Computed values

compound & space group & case & functional & result \\
\hline
GeSi11As & Cm & no spin & HSE06 & formation energy 0.01 eV per atom \\
Mg₃Pt₇Au₄ & #65 & - & r²SCAN & magnetic moment 0.00 μB/atom \\